First-principles data

Mo3B2 (201)/Cr2AlC (10-10) interface, coincidence cell 3 by r2SCAN+rVV10 → interfacial work of separation 2.87 J/m2, minimum interfacial distance 2.03 Å, ΔΦ (Mo3B2 relative to Cr2AlC) 0.298 eV
CaMg2As2 (0001)/MoSe2 (0001) interface by r2SCAN+rVV10 → interfacial work of separation 0.420 J/m2, minimum interfacial distance 2.93 Å, interfacial dipole -0.350 eV
I-42d AgGaTe2(110) on Fm-3m SrO(100) by r2SCAN+rVV10 → interfacial work of separation 0.486 J/m2, minimum interfacial distance 1.84 Å, interfacial dipole 2.22 eV
cubic ZnS (111)A/Nd2O3 (0001) interface by r2SCAN+rVV10 → interfacial work of separation 1.27 J/m2, minimum interfacial distance 2.03 Å, interfacial dipole 0.559 eV